Calculated properties

GdTi6Sn4 (R-3m, no. 166)
functional: r2SCAN meta-GGA
average Bader volume of Gd: 18.8 Å³
average Bader volume of Ti: 14.1 Å³
average Bader volume of Sn: 30.1 Å³